Simulation summary

DFT-PBEsol gives N on O's site in a stack of amorphous SiO2 between Pt(111) electrodes (1.3 Å from the electrode's outer plane at interface 1, at a site bonded to 2 Pt + 1 Si, 9.9×10¹³ per cm²) (remark: one site in one model; not checked against measurements) a formation energy at the electrode's Fermi level (against N2 molecules and O2 molecules) of 1.63 eV.
RPBE predicts that W_Ni in NiSi in No. 62 (remark: not checked against measurements) has a formation energy relative to that of W's most stable site (extreme Ni-rich limit, where a native defect costs no energy) of 0.00 eV, a formation energy relative to that of W's most stable site (extreme Si-rich limit, where a native defect costs no energy) of 0.00 eV and a formation energy relative to that of W's most stable site (chemical potentials midway between their two extremes) of 0.00 eV.
ωB97M-V/SMD//B3LYP-D4 gives the aqueous cleavage of the Si-Si bond of SiH-Si across the dimer of a nine-atom cage cut from Si(100) and capped with H (a cluster model of silicon) by F⁻ (1 M etchant, 3 more waters treated explicitly, associative channel) (remark: this method missed its lab check) a Gibbs energy of the reactant complex relative to the separated reactants (25 °C) of 31.5 kJ/mol, a Gibbs energy of the first transition state relative to the separated reactants (Si-F forms, 25 °C) of 70.9 kJ/mol, a Gibbs energy of the first intermediate relative to the separated reactants (adduct, 25 °C) of 50.6 kJ/mol, a Gibbs energy of the second intermediate relative to the separated reactants (with the bond broken and a new group on the center, 25 °C) of 57.2 kJ/mol, a Gibbs energy of the third intermediate relative to the separated reactants (with the bond broken and a new group on the center, 25 °C) of 66.8 kJ/mol and a Gibbs energy of the fourth transition state relative to the separated reactants (H transfer, 25 °C) of 82.7 kJ/mol.
r2SCAN ΔSCF on r2SCAN+rVV10 geometries predicts that a surface O atom (bonded to Si, and to O of the adsorbate; 2.3 Å below the adsorbate-free surface's top heavy atom) beside adsorbed atomic O on α-cristobalite SiO2(101) surface with 4.9 single silanol groups per nm² (θ = 0.61 nm⁻²) (remark: its lab check passed, but had no case like this; at best metastable, as a reacted form is lower; a bond of the surface opens; less sure, as electrons probably drifted into a level that the hole pulls down) has a core-level O 1s binding energy (from the vacuum level of the adsorbate-free surface, calibrated to one measured line) of 539.01 eV, a core-level O 1s binding-energy shift (relative to the substrate's own line) of 1.04 eV and a final-state (screening) part of the O 1s shift (relative to the substrate's own line) of -0.30 eV.
DFT-HSE06 predicts that Si_O in polar orthorhombic ZrO2 (4a site, nearest neighbours 3 Zr + 1 O, d_avg = 2.23 Å) (remark: a further charge may be stable) has a highest stable charge of 4 e and a lowest stable charge of -2 e.
HSE06 on r2SCAN geometries predicts that an O atom (bonded to 2 In and 1 Ga at 1.83 to 2.21 Å) in non-crystalline In–Ga–Zn oxide with [In]:[Ga]:[Zn] = 2:1:2 (non-defective cell, melt-quench realization 3) (remark: such values missed their lab check; a learned potential made the glass) has a quadrupole coupling C_Q of ¹⁷O of 4.71 MHz.
r2SCAN+rVV10//rev-vdW-DF2 predicts that cyclo[CH2CH2CH2CH2CH] adsorbed on Si-terminated C54-TiSi2(111) (remark: the same calculation in rev-vdW-DF2 missed its lab check) has a formation energy (against CH4(g) and H2(g)) of 3.84 eV.
PBE0-D3(BJ)//ωB97X-D3(BJ) predicts that the gas-phase dissociation ZrF(NMe2)2 → ZrF(NMe2) + NMe2 (remark: not checked against measurements; a ground state's spin is unsure) has a bond dissociation energy at 0 K of 3.94 eV.